Computed values

crystal & symmetry & method & stiffness matrix element C$_{11}$ [GPa] & stiffness matrix element C$_{12}$ [GPa] & stiffness matrix element C$_{44}$ [GPa] \\
\hline
LiAlCr4Te8 & F-43m & r²SCAN+rVV10 & 74.5 & 39.3 & 29.1 \\